* short-circuited Zr(0001)/Hf0.5Zr0.5O2(001)/Zr(0001) capacitor with a polar Pca2_1 film, 8 cation planes thick, ordered alloy, hcp Zr strained to fit the film, abrupt single-domain model, polarization counted from cubic fluorite, polarized from bottom to top, with one O moved from the film's outermost layer into the electrode at the bottom interface, one per 79 Å², neutral cell: r2SCAN+rVV10 (remark: not checked against measurements; the electrode is strained by up to 6.6%; an electrode reconstructed) electrons transferred from defect to bottom-electrode atoms (Bader) -0.54, Bader electron transfer from the defect to the top electrode atoms -0.03, Q_Bader (moved O) -1.49 e, depth of the moved O beyond the electrode's interfacial metal plane 1.57 Å
* polar orthorhombic Hf0.5Zr0.5O2(111) thin film (space group Pca2_1) with rhodium (111) top and bottom electrodes shorted together, 6 cation planes thick, ordered alloy, fcc Rh strained to fit the film, abrupt single-domain model, polarization counted from cubic fluorite, polarized from bottom to top, with one O vacancy just under cation plane 6 from the bottom (by its place in the cubic fluorite), on a site that is fourfold in the bulk, one per 45 Å², neutral cell: r2SCAN+rVV10 (remark: not checked against measurements) electrons transferred from defect to bottom-electrode atoms (Bader) 0.03, Bader electron transfer from the defect to the top electrode atoms 0.66